## monolayer HfSSe on monolayer HfSe₂, S-Hf-Se from the bottom, in AbC BcA stacking, bottom-up stacking notation, uppercase anions, strained into a commensurate 1×1 cell
optB86b-vdW results
remark: not checked against measurements
electrostatic potential step (vacuum above minus below): -54.9 mV
interlayer shear mode of rigid layers: 8.9 cm-1
interlayer breathing mode of rigid layers: 26.9 cm-1

## amorphous In-Ga-O with In:Ga = 1:2, Ga atom (bonded to 4 O; 3.99 Å from the defect) at interstitial H (charge -1; as a hydroxyl; nearest metals Ga at 2.4 Å, In at 2.6 Å, Ga at 2.7 Å, Ga at 2.8 Å and Ga at 3.1 Å)
DFT-r2SCAN results
remark: not checked against measurements; a learned potential made the glass; metals trap two of the electrons, and in HSE06 such forms are almost never as stable as charge +1; includes a lasting rearrangement of the glass; without the cell's charged background, about 0.2 eV higher per unit of positive charge; with the core hole its sign may differ
initial-state Ga 1s binding-energy shift (relative to its element's mean in the defect-free film): 0.20 eV
initial-state Ga 1s binding-energy shift (relative to the same atom without the defect): 0.05 eV

## alpha-cristobalite SiO₂ (101) surface carrying 4.9 × 10¹⁴ single silanols/cm², loss peak (mostly the O-H stretch of weakly hydrogen-bonded OH bonded to Si) in the infrared difference spectrum (after less before, reacting groups only, field normal to the surface, 20 cm-1 line width) of the step O-SiMe3* + Sn(NMe2)4 → O-Sn(NMe2)3* + SiMe3(NMe2) (earlier: SiMe3(NMe2) binds at O-H and loses NMe2 as HNMe2), in-plane cell area of 1.6 nm²
r2SCAN+rVV10 results
remark: not checked against measurements; the product may have lower forms
infrared intensity lost (per cell, as that of one line of the same height): 27 km/mol

## monoclinic HfO₂ (P2₁/c), La_Hf-W_Hf pair, charge -2, spin 3/2, about C1 symmetry, nucleus: La with 7 O at 2.24 to 2.48 Å, part of the defect, 3.83 Å from the atom with the most spin
PBEsol on HSE06 geometries results
remark: hardly checked against measurements for such a metal; the isotropic part lacks core polarization
isotropic ¹³⁹La hyperfine coupling a: 4.18 MHz
axial ¹³⁹La hyperfine coupling b (A∥ = a + 2b): -0.57 MHz

## Ni(tmeda)(CH3)Cl adsorbed on Al-terminated Ni2Al3(10-11), tmeda: tetramethylethylenediamine
rev-vdW-DF2 results
remark: a bond is so stretched that an adsorbate may be little more than its pieces
net Bader charge on the adsorbate: -2.78 e
work function change on adsorption (one adsorbate per 1.93 nm²): -0.73 eV
highest harmonic wavenumber of the adsorbate: 3055 cm-1

## ordered Hf₀.₅Zr₀.₅O₂ (Pc), Nᵢ center, spin magnetic moments of 1 and 0 μB in charge states +2 and +1, respectively, metastable in charge state +1
DD-r2SCAN results
remark: such values missed their lab check
vertical emission energy if radiative (electron capture at charge +2): 2.57 eV
vertical photoionization energy (electron release from charge +1): 5.95 eV

## reaction H₂O* + F* → HF* + OH* on Ir(211) precovered with 12.8 F per nm², in-plane cell area 1.09 nm²
r2SCAN+rVV10//rev-vdW-DF2 results
remark: the same calculation in rev-vdW-DF2 missed its lab check on clean surfaces' barriers; the layer rearranges into a higher form than its reference, and a lower one may exist; it binds differently on the clean surface; the clean surface's value is doubtful
energy of the transition state less that on the clean surface, both relative to the gas: 0.76 eV

## K_W substitutional defect in amorphous WN, averaged over the different sites
PBEsol on r2SCAN geometries results
remark: not checked against measurements; a learned potential made the glass; only 1 site gave a value; sites were chosen for an easy hop of the host's atom
binding energy to a neighbouring W vacancy (positive if they attract): 0.83 eV